Calculated properties

Within TPSS, germanium carbide (space group P3m1, trigonal) (remark: doubtful: it includes the strain energy of another functional's geometry) is found to have an E_form of 0.78 eV atom⁻¹.
Ni3Cu3Co (space group Imm2, orthorhombic) was studied in PET-OMat-S (machine-learned potential), where its E_form equals 0.05 eV atom⁻¹.
Cu8Ta (space group I4/mmm, tetragonal) was studied in r²SCAN, where its E_form equals 0.12 eV atom⁻¹.
Within PET-OMat-S (machine-learned potential), HfTi2CrC2N2 (space group Cm, monoclinic) (Cm chemical order, 42% hetero-pairs) is found to have an E_form of -1.06 eV atom⁻¹.
Within r²SCAN, Cu3AgPd2 (space group P4/mmm, tetragonal) is found to have an E_form of -0.07 eV atom⁻¹.
HfBa2Se4 (space group I4/mmm, tetragonal) was studied in DFT-LDA (remark: doubtful: it includes the strain energy of another functional's geometry), where its E_form equals -1.75 eV atom⁻¹.
In5MgO8 (space group F-43m, cubic) was studied in GGA-PBEsol, where its E_form equals -1.75 eV atom⁻¹.
GeSiO3 (space group Pm-3m, cubic) was studied in r²SCAN, where its E_form equals -1.82 eV atom⁻¹.
Within GGA-PBEsol, Ti2Si5C7 (space group R3m, rhombohedral) is found to have an E_form of -0.15 eV atom⁻¹.
Within PET-OMAD-S (machine-learned potential), Ag2TlRbTe2 (space group P-3m1, trigonal) (P-3m1 chemical order, 62% hetero-pairs) is found to have an E_form of -0.35 eV atom⁻¹.
SnReMo2S8 (space group Pm, monoclinic) was studied in rVV10, where its E_form equals -0.52 eV atom⁻¹.
Within HSE, CaTiCl6 (space group R-3m) is found to have an E_form of -1.99 eV atom⁻¹.
Within r²SCAN, Sc2Cu2Sn (space group P4/mbm) is found to have an E_form of -0.48 eV atom⁻¹.
Within DFT-LDA, PdCr3 (space group Pm-3n, cubic) is found to have an E_form of 0.19 eV atom⁻¹.
Within GGA-PBEsol, GaAl2CuMo2 (space group I4/mmm, tetragonal) is found to have an E_form of -0.02 eV atom⁻¹.
Within r²SCAN, Au3Y2Si (space group Pmm2, orthorhombic) is found to have an E_form of -0.89 eV atom⁻¹.
Within PET-OMat-S (machine-learned potential), V3PdCu (space group I4mm) is found to have an E_form of -0.11 eV atom⁻¹.
Within SevenNet-l3i5 (machine-learned potential), AlCu3Ag3 (space group R3m, rhombohedral) is found to have an E_form of 0.01 eV atom⁻¹.
AgNa2PS4 (space group I-4, tetragonal) was studied in DFT-LDA, where its E_form equals -0.82 eV atom⁻¹.
Rh2Ta (space group Immm, orthorhombic) was studied in PET-OMat-S (machine-learned potential), where its E_form equals -0.42 eV atom⁻¹.
Within r²SCAN, In2CuO4 (space group I4/mmm) (remark: doubtful: it includes the strain energy of another functional's geometry) is found to have an E_form of -1.31 eV atom⁻¹.
Within r2SCAN+rVV10, Hg3MgS2Se2 (space group R3m, rhombohedral) (remark: doubtful: it includes the strain energy of another functional's geometry) is found to have an E_form of -0.53 eV atom⁻¹.
digallium pentatelluride (space group Cmc2_1, orthorhombic) was studied in PBEsol+D3(BJ) (remark: doubtful: it includes the strain energy of another functional's geometry), where its E_form equals -0.14 eV atom⁻¹.
Within r²SCAN, GdInSe2 (space group R-3m) is found to have an E_form of -1.47 eV atom⁻¹.
AlCdPS (space group R3m, rhombohedral) was studied in r²SCAN, where its E_form equals -0.78 eV atom⁻¹.
Within WC, InSr2 (space group P-62m, hexagonal) is found to have an E_form of -0.33 eV atom⁻¹.
Within WC, FeBaSbO6 (space group P312, trigonal) (magnetic ordering: ferromagnetic) (remark: doubtful: it includes the strain energy of another functional's geometry) is found to have an E_form of -1.74 eV atom⁻¹.
AlGa2InP4 (space group P-42m, tetragonal) was studied in r²SCAN, where its E_form equals -0.52 eV atom⁻¹.
SrVF6 (space group R-3m) was studied in DFT-LDA (remark: doubtful: it includes the strain energy of another functional's geometry), where its E_form equals -3.48 eV atom⁻¹.
Within rev-vdW-DF2, titanium diselenide (space group P6_3/mmc, hexagonal) is found to have an E_form of -1.03 eV atom⁻¹.
CdMoSr2O6 (space group Fm-3m, cubic) was studied in HSE (remark: doubtful: it includes the strain energy of another functional's geometry), where its E_form equals -2.22 eV atom⁻¹.
Within r²SCAN, AlIn3P2Sb2 (space group Amm2, orthorhombic) is found to have an E_form of -0.29 eV atom⁻¹.